Relaxed structures from a DFT study of Li on Ga's site in GaAs (F-43m)

They can include metastable forms, forms that only their symmetry keeps from distorting, and reference structures, such as a clean host or a free molecule. Many lattices were held, and may come from another functional. Learned potentials proposed many of the starting structures, and made any amorphous part.

A supercell with the defect (32 As, 31 Ga and 1 Li atoms, charge -2), relaxed in r2SCAN:
64
Lattice="0 0 -11.3358 11.3362 0 0 0 -11.3362 0" pbc="T T T"
Ga 5.674 -11.33 -11.33
Ga 2.826 -8.506 -11.332
Ga 11.331 -5.673 -11.33
Ga 8.507 -2.826 -11.332
As 1.416 -9.922 -9.903
As 7.09 -9.927 -9.914
As 4.252 -7.087 -9.917
As 9.93 -7.091 -9.913
As 1.418 -4.258 -9.936
As 7.088 -4.253 -9.916
As 4.261 -1.418 -9.935
As 9.92 -1.415 -9.904
Ga 8.537 -11.282 -8.467
Ga 5.668 -8.51 -8.493
Ga 11.284 -8.54 -8.466
Ga 2.825 -5.671 -8.498
Ga 8.511 -5.669 -8.493
Ga 0.05 -2.818 -8.493
Ga 5.672 -2.826 -8.497
Ga 2.82 -0.052 -8.493
As 4.232 -9.92 -7.084
As 1.415 -7.101 -7.084
As 7.091 -7.092 -7.075
As 4.263 -4.264 -7.085
As 9.92 -4.232 -7.084
As 1.392 -1.392 -7.093
As 7.1 -1.415 -7.084
As 9.976 -9.977 -7.028
Ga 5.668 -11.331 -5.672
Ga 8.538 -8.54 -5.721
Ga 5.674 -5.674 -5.673
Ga 11.331 -5.669 -5.673
Ga 2.807 -2.807 -5.74
Ga 2.819 -8.511 -5.617
Ga 8.511 -2.819 -5.618
Li 0.046 -0.047 -5.622
As 1.392 -9.912 -4.277
As 7.101 -9.922 -4.252
As 9.92 -7.101 -4.253
As 7.069 -4.259 -4.25
As 1.402 -4.222 -4.266
As 4.221 -1.402 -4.266
As 9.912 -1.392 -4.276
As 4.26 -7.069 -4.25
Ga 2.807 -11.263 -2.861
Ga 2.814 -5.648 -2.854
Ga 5.648 -2.814 -2.854
Ga 11.264 -2.807 -2.861
Ga 0.051 -8.511 -2.849
Ga 5.672 -8.507 -2.842
Ga 8.506 -5.672 -2.843
Ga 8.511 -0.052 -2.848
As 4.263 -9.919 -1.405
As 9.92 -9.92 -1.436
As 1.418 -7.069 -1.409
As 7.087 -7.087 -1.415
As 9.919 -4.264 -1.405
As 4.24 -4.239 -1.429
As 1.402 -1.402 -1.448
As 7.069 -1.418 -1.408
Ga 11.332 -11.331 0
Ga 8.511 -8.51 0
Ga 5.66 -5.66 -0.008
Ga 2.815 -2.813 -0.02

A supercell with the defect (32 As, 31 Ga and 1 Li atoms, charge -2), relaxed in HSE06:
64
Lattice="0 0 -11.3358 11.3362 0 0 0 -11.3362 0" pbc="T T T"
Ga 5.672 -11.333 -11.332
Ga 2.828 -8.508 -11.332
Ga 11.333 -5.672 -11.332
Ga 8.508 -2.828 -11.332
As 1.417 -9.921 -9.904
As 7.088 -9.928 -9.916
As 4.253 -7.088 -9.917
As 9.929 -7.089 -9.916
As 1.419 -4.259 -9.933
As 7.088 -4.253 -9.916
As 4.26 -1.419 -9.933
As 9.921 -1.417 -9.904
Ga 8.536 -11.287 -8.468
Ga 5.669 -8.511 -8.493
Ga 11.287 -8.536 -8.468
Ga 2.828 -5.672 -8.496
Ga 8.511 -5.67 -8.493
Ga 0.051 -2.819 -8.489
Ga 5.672 -2.828 -8.496
Ga 2.819 -0.051 -8.489
As 4.234 -9.921 -7.084
As 1.417 -7.101 -7.083
As 7.089 -7.089 -7.075
As 4.261 -4.261 -7.083
As 9.921 -4.235 -7.084
As 1.383 -1.383 -7.085
As 7.1 -1.417 -7.083
As 9.966 -9.967 -7.038
Ga 5.669 -11.334 -5.67
Ga 8.536 -8.537 -5.717
Ga 5.672 -5.672 -5.671
Ga 11.334 -5.669 -5.67
Ga 2.803 -2.803 -5.738
Ga 2.819 -8.514 -5.617
Ga 8.515 -2.819 -5.617
Li 0.022 -0.022 -5.646
As 1.384 -9.918 -4.284
As 7.1 -9.922 -4.251
As 9.921 -7.101 -4.251
As 1.405 -4.223 -4.263
As 4.222 -1.404 -4.264
As 9.919 -1.383 -4.285
As 4.26 -7.071 -4.249
As 7.071 -4.259 -4.25
Ga 2.803 -11.266 -2.865
Ga 2.817 -5.651 -2.851
Ga 5.651 -2.816 -2.852
Ga 11.266 -2.803 -2.865
Ga 0.051 -8.515 -2.849
Ga 5.672 -8.508 -2.84
Ga 8.507 -5.672 -2.841
Ga 8.515 -0.052 -2.849
As 4.261 -9.921 -1.407
As 9.921 -9.921 -1.434
As 1.418 -7.071 -1.409
As 7.088 -7.088 -1.415
As 9.921 -4.261 -1.407
As 4.243 -4.242 -1.426
As 1.404 -1.404 -1.446
As 7.071 -1.419 -1.408
Ga 11.334 -11.334 0.001
Ga 8.511 -8.511 0.001
Ga 5.663 -5.663 -0.005
Ga 2.817 -2.816 -0.017

A supercell with the defect (32 As, 31 Ga and 1 Li atoms, charge -2), relaxed in PBEsol:
64
Lattice="0 0 -11.3358 11.3362 0 0 0 -11.3362 0" pbc="T T T"
Ga 5.676 -11.329 -11.328
Ga 2.827 -8.504 -11.334
Ga 8.511 -8.511 -11.334
Ga 11.329 -5.676 -11.328
Ga 8.505 -2.827 -11.334
As 1.416 -9.919 -9.904
As 7.096 -9.931 -9.907
As 4.253 -7.088 -9.916
As 9.931 -7.097 -9.908
As 1.418 -4.258 -9.939
As 7.088 -4.253 -9.916
As 4.258 -1.418 -9.939
As 9.919 -1.416 -9.904
Ga 8.545 -11.284 -8.459
Ga 5.67 -8.51 -8.493
Ga 11.284 -8.546 -8.458
Ga 2.826 -5.67 -8.499
Ga 8.511 -5.671 -8.494
Ga 0.049 -2.823 -8.498
Ga 5.67 -2.827 -8.5
Ga 2.824 -0.049 -8.498
As 4.233 -9.921 -7.084
As 1.416 -7.1 -7.085
As 7.096 -7.096 -7.073
As 4.263 -4.263 -7.085
As 9.92 -4.233 -7.084
As 1.382 -1.382 -7.099
As 7.1 -1.416 -7.085
As 9.997 -9.999 -7.007
Ga 5.669 -11.334 -5.67
Ga 8.546 -8.546 -5.72
Ga 5.676 -5.675 -5.675
Ga 11.333 -5.668 -5.671
Ga 2.803 -2.803 -5.748
Ga 2.823 -8.507 -5.619
Ga 8.507 -2.823 -5.619
Li 0.065 -0.064 -5.603
As 1.383 -9.906 -4.286
As 7.1 -9.919 -4.252
As 9.919 -7.1 -4.252
As 1.4 -4.213 -4.269
As 4.213 -1.4 -4.268
As 9.906 -1.382 -4.286
As 4.258 -7.065 -4.25
As 7.065 -4.258 -4.25
Ga 2.804 -11.257 -2.864
Ga 2.812 -5.643 -2.856
Ga 5.643 -2.812 -2.856
Ga 11.257 -2.803 -2.865
Ga 0.049 -8.507 -2.845
Ga 5.67 -8.504 -2.841
Ga 8.505 -5.67 -2.842
Ga 8.507 -0.049 -2.845
As 1.4 -1.4 -1.455
As 4.263 -9.919 -1.405
As 9.921 -9.921 -1.436
As 1.418 -7.065 -1.41
As 7.088 -7.088 -1.415
As 9.919 -4.263 -1.405
As 4.24 -4.24 -1.428
As 7.065 -1.418 -1.41
Ga 11.334 -11.333 0
Ga 5.662 -5.661 -0.007
Ga 2.812 -2.812 -0.025

A supercell with the defect (32 As, 31 Ga and 1 Li atoms, charge -2), relaxed in RPBE:
64
Lattice="0 0 -11.3358 11.3362 0 0 0 -11.3362 0" pbc="T T T"
Ga 5.678 -11.329 -11.326
Ga 2.826 -8.504 -11.334
Ga 8.511 -8.51 -11.333
Ga 11.329 -5.677 -11.327
Ga 8.503 -2.827 -11.334
As 1.416 -9.919 -9.904
As 7.101 -9.932 -9.903
As 4.254 -7.087 -9.917
As 9.933 -7.101 -9.904
As 1.419 -4.256 -9.937
As 7.087 -4.254 -9.917
As 4.256 -1.419 -9.937
As 9.917 -1.417 -9.904
Ga 8.553 -11.283 -8.451
Ga 11.283 -8.554 -8.45
Ga 5.67 -8.51 -8.494
Ga 2.826 -5.67 -8.5
Ga 8.51 -5.671 -8.494
Ga 0.049 -2.819 -8.494
Ga 5.67 -2.827 -8.501
Ga 2.819 -0.049 -8.494
As 4.232 -9.919 -7.085
As 1.416 -7.1 -7.086
As 7.101 -7.101 -7.072
As 4.262 -4.263 -7.084
As 9.919 -4.232 -7.085
As 1.369 -1.369 -7.086
As 7.1 -1.417 -7.087
As 10.018 -10.019 -6.987
Ga 2.8 -2.799 -5.75
Ga 5.668 -11.333 -5.672
Ga 8.554 -8.554 -5.721
Ga 5.678 -5.678 -5.675
Ga 11.333 -5.667 -5.671
Ga 2.819 -8.51 -5.619
Ga 8.51 -2.819 -5.619
Li 0.069 -0.069 -5.599
As 1.37 -9.919 -4.298
As 7.1 -9.919 -4.252
As 9.919 -7.1 -4.252
As 1.399 -4.211 -4.269
As 4.211 -1.399 -4.269
As 9.918 -1.369 -4.299
As 4.256 -7.067 -4.249
As 7.067 -4.256 -4.249
Ga 2.8 -11.254 -2.868
Ga 2.81 -5.641 -2.858
Ga 5.642 -2.809 -2.858
Ga 11.253 -2.799 -2.869
Ga 0.049 -8.51 -2.849
Ga 5.67 -8.504 -2.842
Ga 8.504 -5.67 -2.842
Ga 8.51 -0.049 -2.849
As 1.399 -1.399 -1.457
As 4.263 -9.92 -1.405
As 9.919 -9.919 -1.436
As 1.419 -7.067 -1.412
As 7.087 -7.087 -1.414
As 9.92 -4.263 -1.406
As 4.238 -4.238 -1.43
As 7.067 -1.419 -1.412
Ga 11.332 -11.333 0
Ga 5.659 -5.659 -0.01
Ga 2.81 -2.809 -0.026
